First-principles data

formula, symmetry, system, theory, remark, electron effective mass [electron masses]
trigonal Cd3Mg3SSe5, P3m1, -, WC, -, 0.14
rhombohedral ordered Al0.5In0.5GaS3, R3, "[0001], [1-100] shear strain component = +5.4%", PBE+D3(BJ), -, 0.12
rhombohedral ordered In1.5Ga0.5O3, R3, (10-10) plane strained biaxially by +1.6%, DFT-PBEsol, -, 0.15
orthorhombic zirconia, Pca21, -, r2SCAN+rVV10, doubtful, 1.84